Computed values

Compound; Symmetry; Method; Calculated band gap [eV]
PbRhZrLi; F-43m, no. 216; optB88-vdW; 1.1